Calculations on BeAu2Cs2As2 (C2/m, #12) with DFT (r2SCAN) yield a calculated least direct gap of 1.99 eV.
With hybrid DFT (HSE06), we obtain for NiKRbP2 (Cmcm, #63) a calculated least direct gap of 2.02 eV.
With hybrid DFT (HSE06), we obtain for Y3LaS6 (P2_1/m, #11) a calculated least direct gap of 1.88 eV.
With hybrid DFT (HSE06), we obtain for BaLi2Te2 (I4/mmm, #139) a calculated least direct gap of 2.03 eV.